crystal; space group; functional; result
MnCr2O8; P-3; r2SCAN+U+rVV10; "gap slope with pressure 24.2 meV/GPa; calculated gap slope with log volume -0.73 eV; calculated least direct gap slope with log volume -0.56 eV; log moment slope with log volume 0.02; hydrostatic bulk modulus 30.4 GPa"
Sr4SbPO; I4mm; r2SCAN+rVV10; "gap slope with pressure -28.9 meV/GPa; calculated gap slope with log volume 1.38 eV; calculated least direct gap slope with log volume 1.52 eV; hydrostatic bulk modulus 47.9 GPa"
Fe9Ti7O24; P1; r2SCAN+U; "gap slope with pressure -17.7 meV/GPa; calculated gap slope with log volume 3.23 eV; calculated least direct gap slope with log volume 2.96 eV; log moment slope with log volume 0.09; hydrostatic bulk modulus 183 GPa"
Cu₂ZrTe₂S; C2/m; r2SCAN meta-GGA; "gap slope with pressure -56.9 meV/GPa; calculated gap slope with log volume 2.55 eV; calculated least direct gap slope with log volume 1.74 eV; hydrostatic bulk modulus 44.8 GPa"
C₆H₁₂Cl₄N₂O₂Sn; P1̄; r2SCAN+rVV10; "gap slope with pressure -38.8 meV/GPa; calculated gap slope with log volume 0.42 eV; calculated least direct gap slope with log volume 0.19 eV; hydrostatic bulk modulus 10.8 GPa"
Sr₂MnZrSe₅; Cmc2₁; r2SCAN+rVV10; "gap slope with pressure -70.0 meV/GPa; calculated gap slope with log volume 2.94 eV; calculated least direct gap slope with log volume 2.67 eV; log moment slope with log volume 0.12; hydrostatic bulk modulus 42.0 GPa"
K₅ReO₆; C2/m; r2SCAN meta-GGA; "gap slope with pressure 18.4 meV/GPa; calculated gap slope with log volume -0.81 eV; calculated least direct gap slope with log volume -0.84 eV; hydrostatic bulk modulus 43.9 GPa"
Ba(OH)2; P21/c; r2SCAN meta-GGA; "gap slope with pressure 106 meV/GPa; calculated gap slope with log volume -4.99 eV; calculated least direct gap slope with log volume -4.99 eV; hydrostatic bulk modulus 47.2 GPa"